Simulation summary

## trigonal TiVS2Se2 (space group P3m1), Cl incorporated on the S sublattice (Cl_S) (next to 3 Ti), 12.5% Cl-doped
PBE+D3(BJ) results
density of electronic states g(E) within roughly 0.4 eV on either side of the Fermi level: 0.470 states/eV per atom
degree of spin polarisation around EF: -12.21 %
net spin magnetisation per cell: 2.807 Bohr magnetons
maximum spin magnetic moment on a single atom: 0.789 Bohr magnetons

## iron(II) sulfide, Au incorporated on the Fe sublattice (Au_Fe) in a sheet, 25% Au-doped
LDA results
density of electronic states g(E) within roughly 0.4 eV on either side of the Fermi level: 0.737 states/eV per atom

## orthorhombic BaCaLi2Zn2 (space group Amm2)
SCAN results
density of electronic states g(E) within roughly 0.4 eV on either side of the Fermi level: 0.644 states/eV per atom

## tetragonal InGaSe2 (space group P4/mmm), neutral Ga antisite on the In site (Ga_In), 32-atom simulation cell
r²SCAN results
density of electronic states g(E) within roughly 0.4 eV on either side of the Fermi level: 0.367 states/eV per atom

## monoclinic HfTaTi2O8 (space group C2/m)
GGA-PBEsol results
density of electronic states g(E) within roughly 0.4 eV on either side of the Fermi level: 0.453 states/eV per atom
degree of spin polarisation around EF: 42.20 %
maximum spin magnetic moment on a single atom: 0.356 Bohr magnetons

## orthorhombic La3In8Pb (space group Pmmm), Cd incorporated on the In sublattice (Cd_In) (site 3 of 5), 6.25% Cd-doped
r²SCAN results
remark: doubtful
density of electronic states g(E) within roughly 0.4 eV on either side of the Fermi level: 0.470 states/eV per atom

## TiP-type hafnium phosphide, neutral P antisite on the Hf site (P_Hf), 32-atom simulation cell
r²SCAN results
density of electronic states g(E) within roughly 0.4 eV on either side of the Fermi level: 0.280 states/eV per atom

## face-centered cubic silver, Sn substitutional (Sn_Ag), 1-in-27 replacement
BLYP results
remark: doubtful
density of electronic states g(E) within roughly 0.4 eV on either side of the Fermi level: 0.258 states/eV per atom

## tetragonal LiCoAs (space group P4/nmm)
GGA-PBEsol results
density of electronic states g(E) within roughly 0.4 eV on either side of the Fermi level: 0.666 states/eV per atom

## orthorhombic Mg6CuSb (space group Amm2), In incorporated on the Mg sublattice (In_Mg) (next to 10 Mg and 2 Sb), 8.33% In-doped
GGA-PBEsol results
density of electronic states g(E) within roughly 0.4 eV on either side of the Fermi level: 0.352 states/eV per atom

## triclinic Zr3CN2 (space group P-1), neutral N vacancy (V_N) (site 3 of 3), 24-atom simulation cell
GGA-PBE results
density of electronic states g(E) within roughly 0.4 eV on either side of the Fermi level: 0.307 states/eV per atom

## monoclinic Hf5ZrN6 (space group P2/m), As incorporated on the N sublattice (As_N) (site 2 of 4), 1-in-12 replacement
RPBE results
density of electronic states g(E) within roughly 0.4 eV on either side of the Fermi level: 0.289 states/eV per atom

## TiN (space group P63/mmc), neutral Ti vacancy, 36-atom cell
SCAN results
density of electronic states g(E) within roughly 0.4 eV on either side of the Fermi level: 0.333 states/eV per atom

## monoclinic TaWMoS6 (space group Cm), neutral S vacancy (V_S) (site 3 of 6), 27-atom simulation cell
rev-vdW-DF2 results
remark: doubtful
density of electronic states g(E) within roughly 0.4 eV on either side of the Fermi level: 0.336 states/eV per atom

## tetragonal ZrCuSiAs (space group P4/nmm), Hf incorporated on the Zr sublattice (Hf_Zr), 25% Hf-doped
RPBE results
density of electronic states g(E) within roughly 0.4 eV on either side of the Fermi level: 0.205 states/eV per atom

## Ta3Pb3SeS5 (space group P31m)
LDA results
remark: doubtful
density of electronic states g(E) within roughly 0.4 eV on either side of the Fermi level: 0.298 states/eV per atom

## NbSnSe4 (space group P-3m1)
r²SCAN+D3(BJ) results
density of electronic states g(E) within roughly 0.4 eV on either side of the Fermi level: 0.326 states/eV per atom

## orthorhombic Na4Au2CSe (space group Amm2), Te incorporated on the Se sublattice (Te_Se), 1-in-4 replacement
PW91 results
remark: doubtful
density of electronic states g(E) within roughly 0.4 eV on either side of the Fermi level: 0.053 states/eV per atom

## Nb4CN (space group P21/m), Hf substituting for Nb (next to 3 C), 12.5% Hf
rVV10 results
density of electronic states g(E) within roughly 0.4 eV on either side of the Fermi level: 0.442 states/eV per atom

## orthorhombic CrTaSe4 (space group Pmn2_1)
rev-vdW-DF2 results
density of electronic states g(E) within roughly 0.4 eV on either side of the Fermi level: 0.382 states/eV per atom
degree of spin polarisation around EF: 13.68 %
maximum spin magnetic moment on a single atom: 2.609 Bohr magnetons

## tetragonal YCoGa5 (space group P4/mmm), neutral Co self-interstitial (Co_i), 28-atom simulation cell
LDA results
density of electronic states g(E) within roughly 0.4 eV on either side of the Fermi level: 0.409 states/eV per atom

## tetragonal BaMg4Si3 (space group P4/mmm), Ge incorporated on the Si sublattice (Ge_Si) (9-fold site), 8.33% Ge-doped
GGA-PBEsol results
density of electronic states g(E) within roughly 0.4 eV on either side of the Fermi level: 0.189 states/eV per atom

## WIr3O8 (space group Immm)
GGA-PBE results
density of electronic states g(E) within roughly 0.4 eV on either side of the Fermi level: 0.453 states/eV per atom

## monoclinic TiNb2Al9 (space group C2/m), neutral Al vacancy (V_Al) (site 2 of 5), 36-atom simulation cell
GGA-PBEsol results
density of electronic states g(E) within roughly 0.4 eV on either side of the Fermi level: 0.403 states/eV per atom

## trigonal SnSi5C4Ge2 (space group P3m1)
GGA-PBE results
density of electronic states g(E) within roughly 0.4 eV on either side of the Fermi level: 0.169 states/eV per atom

## trigonal TaNbC2 (space group P3m1), neutral Ta vacancy (V_Ta), 36-atom simulation cell
RPBE results
density of electronic states g(E) within roughly 0.4 eV on either side of the Fermi level: 0.587 states/eV per atom

## trigonal SnGe6Si (space group P3m1), Al incorporated on the Si sublattice (Al_Si), 1-in-4 replacement
revPBE results
remark: doubtful
density of electronic states g(E) within roughly 0.4 eV on either side of the Fermi level: 0.101 states/eV per atom

## Cu3Cd3P4 (space group P-43m)
PBE+D3(BJ) results
density of electronic states g(E) within roughly 0.4 eV on either side of the Fermi level: 0.463 states/eV per atom

## tetragonal CuMnSb (space group I-4m2), Cd incorporated on the Sb sublattice (Cd_Sb), 1-in-8 replacement
LDA results
density of electronic states g(E) within roughly 0.4 eV on either side of the Fermi level: 0.373 states/eV per atom
degree of spin polarisation around EF: -6.60 %
net spin magnetisation per cell: 0.133 Bohr magnetons
maximum spin magnetic moment on a single atom: 4.204 Bohr magnetons

## CoNiSi4 (space group P4/mmm), neutral Si vacancy, 24-atom cell
r²SCAN results
density of electronic states g(E) within roughly 0.4 eV on either side of the Fermi level: 0.286 states/eV per atom

## trigonal WMoN2 (space group P3m1), neutral N vacancy (V_N) (site 2 of 4), 32-atom simulation cell
GGA-PBE results
density of electronic states g(E) within roughly 0.4 eV on either side of the Fermi level: 0.409 states/eV per atom

## Mg4AlSb (space group R-3m), Pb substituting for Mg (10-fold site), 1 in 16
r²SCAN results
density of electronic states g(E) within roughly 0.4 eV on either side of the Fermi level: 0.214 states/eV per atom